## In₄Ga₃Se₃ (space group P-3, No. 147), spin-restricted
r²SCAN+rVV10 results
formation energy per atom: -0.37 eV per atom

## IrSbTe (space group P2₁3, No. 198)
optB86b-vdW results
formation energy per atom: -0.38 eV per atom

## PbBrCl (space group Pmn21)
r2SCAN meta-GGA results
formation energy per atom: -1.22 eV per atom

## AgAl₂SbTe₂ (space group I-4m2, No. 119)
r²SCAN+rVV10 results
formation energy per atom: -0.32 eV per atom

## Y₄B₅F₄ (space group Amm2, No. 38)
r2SCAN meta-GGA results
formation energy per atom: -2.16 eV per atom

## MgCd₃ (space group Imm2, No. 44)
r2SCAN meta-GGA results
formation energy per atom: -0.04 eV per atom
measured: MgCd3 (P63/mmc): formation enthalpy -20.8 kJ/mol (298 K)

## MgHfBi (space group P4/nmm, No. 129)
r2SCAN meta-GGA results
formation energy per atom: -0.29 eV per atom

## Ga2O2Se (space group Cmc21)
r²SCAN+D4 results
formation energy per atom: -1.59 eV per atom

## AgAuCl2 (space group Pccm)
vdW-DF-cx results
formation energy per atom: -0.36 eV per atom

## CuSe₂Cl (space group I2₁2₁2₁, No. 24)
r²SCAN+rVV10 results
formation energy per atom: -0.29 eV per atom

## Cs₃AsO₄ (caesium arsenate) (space group R3m, No. 160)
r2SCAN meta-GGA results
formation energy per atom: -1.82 eV per atom
measured: Cs3AsO4 (phase not stated): formation enthalpy -1668.5 kJ/mol (298.15 K)

## Y₄Ge₃ (space group I-43d, No. 220)
r2SCAN meta-GGA results
formation energy per atom: -1.01 eV per atom

## Na₂PbMgO₄ (space group P2/m, No. 10)
r2SCAN meta-GGA results
formation energy per atom: -1.83 eV per atom

## MgCd₃Se₄ (space group P-43m, No. 215)
rev-vdW-DF2 results
formation energy per atom: -0.75 eV per atom

## LaHoZn2 (space group Fm-3m)
r2SCAN meta-GGA results
formation energy per atom: -0.34 eV per atom

## LaCu₂Si₂ (space group I4/mmm, No. 139)
r2SCAN meta-GGA results
formation energy per atom: -0.61 eV per atom

## Pd₃P₂Se₆S₂ (space group P-3m1, No. 164)
r²SCAN+rVV10 results
formation energy per atom: -0.29 eV per atom

## K₂SnAs₂ (space group Ibam, No. 72)
r²SCAN+rVV10 results
formation energy per atom: -0.53 eV per atom

## TaWTe (space group P4/nmm, No. 129)
optB86b-vdW results
formation energy per atom: -0.04 eV per atom

## SrGeSeS (space group P2₁/c, No. 14)
r²SCAN+rVV10 results
formation energy per atom: -1.35 eV per atom

## PbB2O3F2 (space group P31m)
r²SCAN+rVV10 results
formation energy per atom: -2.64 eV per atom

## SiAsCl (space group Pmn21)
rev-vdW-DF2 results
formation energy per atom: -0.55 eV per atom

## Rb₂Ba₂Pt (space group R-3m, No. 166)
r²SCAN+rVV10 results
formation energy per atom: -0.38 eV per atom

## MoTeSO₈ (space group P3m1, No. 156)
r²SCAN+D4 results
formation energy per atom: -1.49 eV per atom

## AuTh₂N₂ (space group I4/mmm, No. 139)
r2SCAN meta-GGA results
formation energy per atom: -1.59 eV per atom

## spinel nickel orthogermanate
r²SCAN+U results
formation energy per atom: -1.59 eV per atom

## PdBe₅ (space group F-43m, No. 216)
r2SCAN meta-GGA results
formation energy per atom: -0.32 eV per atom

## MoGeSi (space group I4mm, No. 107)
r2SCAN meta-GGA results
formation energy per atom: -0.25 eV per atom

## YRhH₄ (space group C2/m, No. 12)
r2SCAN meta-GGA results
formation energy per atom: -0.52 eV per atom

## SrBeSi2 (space group Cmcm)
vdW-DF-cx results
formation energy per atom: -0.30 eV per atom

## CuPN₂ (space group I-42d, No. 122)
r2SCAN meta-GGA results
formation energy per atom: -0.27 eV per atom

## PO2 (space group Cc)
HSE06 hybrid DFT results
formation energy per atom: -1.88 eV per atom